Pd8SbTe2 (C2/m, No. 12) was studied in r2SCAN meta-GGA, where its NN Pd–Te separation equals 2.61 Å and its NN Pd–Sb separation equals 2.71 Å. Within r2SCAN meta-GGA, YIrAs (I41md, No. 109) is found to have a NN Ir–As separation of 2.41 Å and a NN Y–As separation of 3.07 Å. C4H15NO12Si5 (P21) was studied in r2SCAN+rVV10, where its NN H–O separation equals 1.00 Å, its NN H–C separation equals 1.09 Å, its NN N–C separation equals 1.49 Å and its NN Si–O separation equals 1.59 Å. Within r2SCAN meta-GGA, Ag3PaF8 (I4/mmm, No. 139) is found to have a NN Pa–F separation of 2.22 Å and a NN Ag–F separation of 2.54 Å. TbRhIn5 (P4/mmm, No. 123) was studied in r2SCAN meta-GGA, where its NN Rh–In separation equals 2.74 Å, its smallest indium–indium separation d_min equals 2.95 Å and its NN Tb–In separation equals 3.22 Å. Rb2Ag2PdCl6 (C2/m, No. 12) was studied in r2SCAN+rVV10, where its NN Pd–Cl separation equals 2.31 Å, its NN Ag–Cl separation equals 2.43 Å and its NN Rb–Cl separation equals 3.19 Å. Within r2SCAN meta-GGA, Hf5Rh6Au (Immm) is found to have a NN Hf–Rh separation of 2.69 Å and a NN Rh–Au separation of 2.93 Å. Within r2SCAN+rVV10, C10H18FN7STe (P-1) is found to have a NN C–H separation of 1.09 Å, a NN C–N separation of 1.16 Å, a NN N–S separation of 1.63 Å, a NN N–Te separation of 2.01 Å and a NN Te–F separation of 2.14 Å.